Calculated properties

With SevenNet-0 (machine-learned potential), we obtain for a W atom occupying a Fe lattice site in FeIr3 (P4/mmm) (on 1 of 8 sublattice sites) a substitutional energy of -0.81 eV. Calculations on a Ti atom occupying a vanadium lattice site in 211 MAX phase vanadium aluminum carbide (on 1 of 16 sublattice sites) with r²SCAN yield an a of 2.890 Å, a cell length c of 13.17 Å, an average bond length at the dopant site (3 nearest neighbors) of 2.072 Å and a per-atom volume change ΔV/V0 of 0.892 %.